Computed values

At the r2SCAN+rVV10 level, AuBaTe3Y (Pnma, #62) shows an electric field gradient Vzz at Au of -5.20 ×10²¹ V/m², a η of the EFG at Au of 0.17, an absolute value of eQV_zz/h at the gold nucleus of 68.7 MHz and an Au NQR frequency ν_NQR (highest line) of 34.5 MHz.
According to r2SCAN with HSE06 band edges, the point defect Hf_Bi in Bi6HfO16P2 (C2, #5) (Wyckoff position 4c at (0.17, 0.5, 0.68), growth conditions giving the defect its lowest formation energy) (remark: further charges may be stable) has a ΔEf(q = +1) with the Fermi energy at the VBM of -1.40 eV.
At the r2SCAN with HSE06 band edges level, the point defect V_Ba in BaLa2S5Zn (I4/mcm, #140) (remark: further charges may be stable) shows a transition level (2+/0) above Ev of 0.28 eV and a transition level (2+/0) below Ec of 2.05 eV.
According to DFT-r2SCAN, Ge2IrMg8 (C2/m, #12) has an electric field gradient Vzz at Ir of 14.0 ×10²¹ V/m², a η of the EFG at Ir of 0.69, an absolute value of eQV_zz/h at the iridium nucleus of 275 MHz, an Ir NQR frequency ν_NQR (highest line) of 148 MHz and a η of the EFG at Ge of 0.41.
At the DFT-r2SCAN level, Sc6MnSn2 (P-62m) shows a magnetic Curie temperature of 683 K, a molecular-field ordering temperature of 880 K, an asymptotic Curie temperature of 880 K and a magnon bandwidth of 203 meV.
According to DFT-r2SCAN, zirconium-aluminum-boron amorphous alloy (61 at.% Zr, 20 at.% Al and 19 at.% B) (remark: a learned potential made the glass; the density missed its lab check) has a mean coordination by solid-angle shells of 11.620 and a mean bond length by solid-angle shells of 2.952 Å.
According to DFT-r2SCAN, NiAlCrO4 (P41) has a magnetic Curie temperature of 144 K, a molecular-field ordering temperature of 213 K, a Dsw of 368 meV Å² and a micromagnetic exchange stiffness of 2.1 pJ/m.
According to r2SCAN+rVV10, Cl5NaOs (C2/c, #15) has an absolute value of eQV_zz/h at the osmium nucleus of 393 MHz and an Os NQR frequency ν_NQR (highest line) of 208 MHz.
According to DFT-r2SCAN, the 193Ir Mössbauer spectrum of Al2IrMn4Ni (P-4m2, #115) has an Ir quadrupole splitting of -0.60 mm/s, an electric field gradient Vzz at Ir of -3.87 ×10²¹ V/m² and a η of the EFG at Ir of 0.00.
At the DFT-HSE06 level, CuO5OsSr (C2/c, #15) shows a calculated min. direct gap of 0.85 eV.
According to r2SCAN+U, CaMnO12P4 (C2/c, #15) (T = 300 K) has a percentage contribution of tunneling to thermal conductivity of 36.
At the r2SCAN+rVV10 level, AsAuNaRb (P2_1/m, #11) shows an electric field gradient Vzz at Au of -48.0 ×10²¹ V/m², a η of the EFG at Au of 0.49, an absolute value of eQV_zz/h at the gold nucleus of 635 MHz and an Au NQR frequency ν_NQR (highest line) of 330 MHz.
At the r2SCAN+rVV10 with HSE06 band edges level, the LiGaO2(100)/Pd(111) interface shows an n-type barrier height of 2.27 eV.
At the r2SCAN + spin-orbit coupling level, Cr2MoRh5 (I4/mmm, #139) shows an anisotropy constant K of 0.015 MJ/m³ and a magnetic anisotropy energy (MAE) of 0.0053 meV per magnetic atom.
At the r2SCAN+rVV10 shifted to the HSE06 gap level, C17H13FO4S (P-1, #2) shows an Abbe number of 7.6.
According to HSE06 + spin-orbit coupling, AlGaSrTe4 (P4/nbm, #125) has an undoped electrical conductivity over relaxation time at 600 K of 9.3e-06 ×10¹⁸ per Ω m s.
At the r2SCAN + spin-orbit coupling level, NbRh3V2 (P4/mmm, #123) shows a magnetic anisotropy energy (MAE) of 0.036 meV per magnetic atom.
According to HSE06 + spin-orbit coupling, Al4As4SeZn (R3m, #160) has a 900 K thermoelectric power (TEP) without doping of -549 μV/K.
At the HSE06 + spin-orbit coupling level, electrons in BaCl2·H2O (Pnma, #62) shows a S (600 K, doping 1e+18 cm⁻³) of -478 μV/K, a S (600 K, doping 1e+19 cm⁻³) of -284 μV/K, a S (600 K, doping 1e+20 cm⁻³) of -125 μV/K and a S (600 K, doping 1e+21 cm⁻³) of -48 μV/K.
At the HSE06 + spin-orbit coupling level, holes in O9Sr3Ta2Zn (P-3m1, #164) shows a S (900 K, doping 1e+18 cm⁻³) of 875 μV/K, a S (900 K, doping 1e+19 cm⁻³) of 677 μV/K, a S (900 K, doping 1e+20 cm⁻³) of 478 μV/K and a S (900 K, doping 1e+21 cm⁻³) of 280 μV/K.
At the DFT-r2SCAN level, Al10Si2O19 (Pm) shows an electron polaron coupling constant α of 2.47, an electron polaron binding energy Ep of 233 meV and a conduction-band polaron mass of 1.4 m0.
At the DFT-r2SCAN level, AuIrNbZn (P4mm, #99) shows an absolute value of eQV_zz/h at the iridium nucleus of 193 MHz, an Ir NQR frequency ν_NQR (highest line) of 96.5 MHz, an electric field gradient Vzz at Au of -7.23 ×10²¹ V/m², a η of the EFG at Au of 0.00, an absolute value of eQV_zz/h at the gold nucleus of 95.7 MHz and an Au NQR frequency ν_NQR (highest line) of 47.8 MHz.
According to DFT-r2SCAN, AlCaF6In (P312, #149) (remark: signs depend on the cell's orientation) has a r22 (electronic contribution) of -0.59 pm/V and a r41 (electronic contribution) of 0.00 pm/V.
At the DFT-r2SCAN level, Cd2HgMg6 (P-62m, #189) shows an electric field gradient Vzz at Hg of 22.2 ×10²¹ V/m², a η of the EFG at Hg of 0.00, an absolute value of eQV_zz/h at the mercury nucleus of 208 MHz and a Hg NQR frequency ν_NQR (highest line) of 104 MHz.
According to r2SCAN+rVV10, Ba4PtN (C2/m) has a N_5d(EF) of Ba in states/(eV·Ba atom) of 0.47, a N_5d(EF) of Pt in states/(eV·Pt atom) of 0.037 and a N_2p(EF) of N in states/(eV·N atom) of 0.16.
At the r2SCAN+rVV10 level, BiGaSe5Sr2 (Cmc2_1, #36) shows a per-axis rms displacement of Sr atoms from equilibrium at 298 K of 0.115 angstrom, a per-axis rms displacement of Bi atoms from equilibrium at 298 K of 0.103 angstrom, a per-axis rms displacement of Ga atoms from equilibrium at 298 K of 0.104 angstrom and a per-axis rms displacement of Se atoms from equilibrium at 298 K of 0.106 angstrom.
According to DFT-r2SCAN, B3O6Sb (C2, #5) (T = 600 K) has an a-axis κph within one 100 nm crystallite of 5.2 W m-1 K-1, a grain-interior phonon thermal conductivity parallel to b at 100 nm grain size of 2.3 W m-1 K-1 and an intragrain lattice thermal conductivity along c for a grain size of 100 nm of 2.4 W m-1 K-1.
According to DFT-r2SCAN, Hf2PtV (P4/mmm, #123) has a magnetic Curie temperature of 48 K, a molecular-field ordering temperature of 66 K, an asymptotic Curie temperature of 66 K and a magnon bandwidth of 44 meV.
At the DFT-r2SCAN level, Au2GaSn (Pmmn, #59) shows an electric field gradient Vzz at Au of -13.2 ×10²¹ V/m², a η of the EFG at Au of 0.08, an absolute value of eQV_zz/h at the gold nucleus of 174 MHz and an Au NQR frequency ν_NQR (highest line) of 87.3 MHz.
At the DFT-HSE06 level, the point defect As_S in Ag3LaP2S8 (C2/c, #15) (on the 8f position with (x, y, z) = (0.13, 0.05, 0.02)) shows a donor level (+/0) above Ev of 0.36 eV.
At the DFT-r2SCAN level, the 193Ir Mössbauer spectrum of IrSc4Zn (F-43m, #216) shows an Ir quadrupole splitting of 3.69 mm/s, an electric field gradient Vzz at Ir of 23.9 ×10²¹ V/m² and a η of the EFG at Ir of 0.00.
According to HSE06 + spin-orbit coupling, Cu3STe3V (R3m, #160) has an intrinsic Seebeck coefficient along the a axis at 600 K of 422 μV/K, an intrinsic Seebeck coefficient along the a axis at 900 K of 306 μV/K, an intrinsic Seebeck coefficient along the c axis at 600 K of 703 μV/K and an intrinsic Seebeck coefficient along the c axis at 900 K of 511 μV/K.